Simulation summary

crystal	space group	case	functional	result
Hf2AgN	P6_3/mmc	(0001) facet	the study of adsorption in HSE06+D4 (starting from r2SCAN's structures)	adsorption energy of O by HSE06+D4 -3.37 eV; adsorption energy of S by HSE06+D4 -3.86 eV; adsorption energy of O less that of S by HSE06+D4 0.49 eV
ZnIn2SnO6	R3	-	r2SCAN+rVV10, averaged at 300 K	mean hole mass 4.00 mₑ
Mo2SeS3	P-6m2	neutral molybdenum vacancy, in the molybdenum-rich limit	r2SCAN+rVV10	formation energy 6.00 eV
SbTeSe4	P2/m	-	PBEsol	bulk modulus 33 GPa